First-principles data

DFT-HSE06 gives orthorhombic FLaO2Zn [Pnma, #62] a net magnetization of 0.0 μ_B/atom.